DFT results

We ran PBEsol on the Ru-decorated Σ13 [001](510) symmetrical tilt boundary in fcc copper (replacing Cu, 1.02 solute atoms per nm²) (remark: the functionals differ on the solute's moment) and found that its magnetic moment of the Ru impurity is 0.00 μB.